Calculations on Ca4 Ge1 S5 (space group I4, tetragonal) with r²SCAN yield a hole conductivity effective mass (directional harmonic mean) of 0.805 m_0 and a 50th-percentile optical transition energy of 5.527 eV.

Calculations on As substituting for Se in Cd3ZnS2Se2 (space group Cmm2) (1 in 8) with r²SCAN yield an energy of substitution of 2.33 eV.

Calculations on Au substituting for Ni (6-fold site) in ZrNiAl (space group P-62m) (11.1% Au) with SCAN yield a density of states within about 0.4 eV of the Fermi energy of 0.509 states/eV per atom.

Calculations on Mg$_{\mathrm{In}}$ in chalcopyrite CuInSe$_2$ (1 out of 8) with optB88-vdW yield a theoretical energy separation between the highest filled and lowest empty states of 0.000 eV.

Calculations on Cr1 S2 (space group R3m, rhombohedral) with PET-MAD-S 1.6+D3(BJ) (machine-learned potential) yield a cell volume per atom of 16.5 Å^3/atom.

Calculations on Bi$_{\mathrm{Mo}}$ in Mo1 S2 Te2 W1 (space group P2$_1$/m, monoclinic) (1 out of 4) with r2SCAN+D3(BJ) yield a ⟨d⟩ from the doped site to its 3 NNs of 2.735 Å and a ΔV$_{atom}$/V$_{atom}$ of 3.967 %.

Calculations on B substituting for C (next to 6 Ti) in Ti2Mo2C3 (space group R-3m) (1 in 12) with mBEEF (remark: doubtful: it includes the strain energy of another functional's geometry) yield an energy of substitution of 1.32 eV.

Calculations on neutral V$_{\mathrm{Ta}}$ (next to 12 Co, 2 Nb and 2 Ta) in Co8 Nb1 Ta2 Ti1 (space group Pmm2, orthorhombic) (24-atom supercell, referenced to the pure elements) with r²SCAN yield a formation energy of 2.46 eV.

With r²SCAN, we obtain for neutral V$_{\mathrm{Te}}$ in Ca4 Se1 Te3 (space group Pm$\bar{3}$m, cubic) (32-atom supercell) a theoretical largest spacing between adjacent energy levels near the Fermi level of 1.601 eV and a theoretical energy separation between the highest filled and lowest empty states of 0.518 eV.

Calculations on neutral B$_{\mathrm{i}}$ in Bi1 Se1 Sn1 (space group P3m1, trigonal) (24-atom supercell) with r2SCAN+rVV10 yield a greatest distance moved by any host atom of 0.861 Å.

Calculations on the (100) surface of EuI2 (space group Pnma) (12.1 Å film) with HSE yield an electron affinity (EA) of 2.46 eV.

With GGA-PBEsol, we obtain for the (001) surface of K2HgCl4 (space group C2/m) (20.6 Å film) an electron affinity (EA) of 3.25 eV.

Calculations on the (100) surface of MgSnN2 (space group Pna21) (5.9 Å film) with DFT-LDA yield a VBM depth below vacuum of 4.95 eV.

With SOGGA, we obtain for Hf$_{\mathrm{Nb}}$ (site 1 of 3) in C6 Nb3 Si2 W1 (space group P3m1, trigonal) (1 out of 9) (remark: doubtful: the average over energy may be far from the value at the Fermi level itself, and can even change the other way) a density of states within about 0.4 eV of the Fermi energy of 0.431 states/eV per atom.

Calculations on MnCo2Ge (space group Fm-3m) with PBEsol+DMFT yield a maximum long-time d-shell magnetic moment in the paramagnetic phase of 3.403 μB and a largest instantaneous d-shell magnetic moment of 3.582 μB.

With rMS-RPBEl, we obtain for Mo6 Ta1 W5 (space group Immm, orthorhombic) a density of states within about 0.4 eV of the Fermi energy of 0.476 states/eV per atom.

With r2SCAN+D3(BJ)-ATM, we obtain for S substituting for N in CaLa2SnN (space group P2/m) (1 in 6) an energy of substitution of -0.24 eV.

With MACE-MPA-0 (machine-learned potential), we obtain for Ca1 Ge1 P1 Pd1 Rh1 (space group C2, monoclinic) a cell volume per atom of 17.5 Å^3/atom.

With r2SCAN+D3(BJ)-ATM, we obtain for C$_{\mathrm{N}}$ in N3 Y4 (space group Pm$\bar{3}$m, cubic) (1 out of 24) (remark: doubtful) an energy of substitution of 2.73 eV.

With GGA-PBEsol, we obtain for Ni$_{\mathrm{Cu}}$ (next to 12 Cu) in Ag1 Cu4 (space group I4/mmm, tetragonal) (1 out of 20) a density of states within about 0.4 eV of the Fermi energy of 0.319 states/eV per atom.

With GGA-PBEsol, we obtain for Hf1 Mn2 O3 (space group P$\bar{6}$2c, hexagonal) a formation energy per atom of -1.80 eV atom⁻¹.

With r2SCAN+D4, we obtain for neutral V$_{\mathrm{Ga}}$ in Bi1 Ga2 O8 Sb1 (space group Cmmm, orthorhombic) (48-atom supercell) a net μ$_{spin}$ per cell of 3 μB and a highest spin magnetic moment among all atomic sites of 0.757 μB.

Calculations on the (10$\bar{1}$0) face of In3 La3 Rh2 (space group P$\bar{6}$2m, hexagonal) (6.6 Å slab) with GGA-PBEsol yield a surface formation energy of 0.98 J m-2.

With HSE, we obtain for neutral La$_{\mathrm{Mg}}$ in La1 Mg1 Pd1 (space group P$\bar{6}$2m, hexagonal) (27-atom supercell) a density of states within about 0.4 eV of the Fermi energy of 0.619 states/eV per atom.

With GGA-PBEsol, we obtain for Zn substituting for Pt in VPt3 (space group Pm-3m) (1 in 24) a density of states within about 0.4 eV of the Fermi energy of 0.972 states/eV per atom, a spin polarisation of the electronic states near the Fermi level of 70.92 %, a net μ$_{spin}$ per cell of 11.19 μB and a highest spin magnetic moment among all atomic sites of 1.510 μB.

With PET-OMat-S (machine-learned potential), we obtain for Hf2MoGe2 (space group P4/mbm) a compression modulus of 157 GPa.

Calculations on the (001) face of Al2 Ge1 La8 (space group C2/m, monoclinic) (13.4 Å slab) with DFT-LDA yield a work function Φ of 2.96 eV.

Calculations on the (110) face of H1 Li1 Pd1 (space group P4/mmm, tetragonal) (3.9 Å slab) with r²SCAN yield a surface formation energy of 0.98 J m-2.

With GGA-PBEsol, we obtain for the (100) face of Nb1 Si4 Ti1 (space group C2/m, monoclinic) (20.4 Å slab) a surface formation energy of 1.76 J m-2.

With PBEsol+DMFT, we obtain for neutral V$_{\mathrm{Ti}}$ in Al2 Co3 Ti1 (space group Cmmm, orthorhombic) (36-atom supercell) a maximum long-time d-shell magnetic moment in the paramagnetic phase of 0.186 μB and a largest instantaneous d-shell magnetic moment of 1.587 μB.

Calculations on Re substituting for Hf in cotunnite HfO2 (space group Pnma) (1 in 8) with r2SCAN+D3(BJ)-ATM yield an energy of substitution of 8.42 eV.

With PBEsol+DMFT, we obtain for neutral V$_{\mathrm{N}}$ in Cr8 N1 (space group P4$_2$/mnm, tetragonal) (36-atom supercell) a maximum long-time d-shell magnetic moment in the paramagnetic phase of 0.377 μB and a largest instantaneous d-shell magnetic moment of 2.049 μB.